DFT results

PET-OMat-S (machine-learned potential) predicts that LaO2 [C2/m] has an energy relative to the Immm structure of -64.78 meV/atom.
RPA@r2SCAN predicts that CaO2 [Cmcm] has an energy relative to the Immm structure of 58.04 meV/atom.